compound & space group & method & remark & highest optical phonon frequency at Γ [cm-1] \\
\hline
orthorhombic OsSb$_{2}$ & Pnnm & optB88-vdW & without LO-TO splitting & 219 \\